Computed values

1. Ni-Al compound Ni7Al in I4/mmm: SevenNet-l3i5 (machine-learned potential) ΔEf -0.22 eV atom⁻¹